Computed values

GaBi, film with its surfaces parallel to the (110) planes, about 11 Å thick by PBE+D3(BJ) (remark: doubtful) -> mean density of states in a window of roughly ±0.2 eV centred on EF 0.040 states/eV per atom